Computed values

Crystal  System  Theory  Remark  Mean length of the O atom's bonds to the host (in the third atomic layer) [Å]  Mean length of the O atom's bonds to the host (in the fifth atomic layer) [Å]
H-covered 4H-SiC(11-20)  neutral O atom on C's site, 1.07 nm² cell  r²SCAN+rVV10  the dopant has lost some of that site's bonds  1.67  1.67